Computed values

| Formula | Symmetry | Method | C_abs/V of a small sphere in water (400–700 nm) [μm²/μm³] | C_abs/V of a small sphere in water (700–1350 nm) [μm²/μm³] |
|---|---|---|---|---|
| tetragonal SrCu6As4 | I4/mmm | r2SCAN meta-GGA | 18 | 10 |
| monoclinic PdPtIn | P2_1/m | r2SCAN meta-GGA | 23 | 5.7 |
| tetragonal Mn2CoPd | P4/mmm | r2SCAN meta-GGA | 16 | 6.8 |
| tetragonal MgNb2Ru5B2 | P4/mbm | r2SCAN meta-GGA | 8.7 | 4.0 |